Computed values

ordered In1.25Ga0.75O3 in P1, no. 1 by SevenNet-0 (machine-learned potential) => In2O3–Ga2O3 mixing energy (Pbcn endmembers as reference) 18.96 meV per atom